DFT results

At the r2SCAN+rVV10 level, Zr5Se8 (Cm, No. 8) shows a relaxation strain of the exfoliated layer of 0.0 %, a stacking period per layer in the parent crystal of 12.71 Å and a minimum interlayer atom–atom distance of 3.70 Å.

According to r2SCAN+rVV10, germanium selenide (P63mc, No. 186) has a relaxation strain of the exfoliated layer of -3.8 %, a stacking period per layer in the parent crystal of 3.89 Å and a minimum interlayer atom–atom distance of 2.91 Å.

At the r2SCAN+rVV10 level, Ca2PtGa (R3m) shows a relaxation strain of the exfoliated layer of 0.9 %, a stacking period per layer in the parent crystal of 7.04 Å and a minimum interlayer atom–atom distance of 4.23 Å.

According to r2SCAN+rVV10, Ca4Se3 (R-3m, No. 166) has a relaxation strain of the exfoliated layer of -0.7 %, a stacking period per layer in the parent crystal of 13.53 Å and a minimum interlayer atom–atom distance of 3.99 Å.

At the r2SCAN+rVV10 level, ZrSeS (P63mc, No. 186) shows a relaxation strain of the exfoliated layer of 0.0 %, a stacking period per layer in the parent crystal of 6.10 Å and a minimum interlayer atom–atom distance of 3.77 Å.

At the r2SCAN+rVV10 level, SmHIBr (R3m) shows a relaxation strain of the exfoliated layer of 0.0 %, a stacking period per layer in the parent crystal of 7.38 Å and a minimum interlayer atom–atom distance of 4.04 Å.

According to r2SCAN+rVV10, Hf2SiAsTe2 (P-4m2, No. 115) has a relaxation strain of the exfoliated layer of -0.2 %, a stacking period per layer in the parent crystal of 10.00 Å and a minimum interlayer atom–atom distance of 4.11 Å.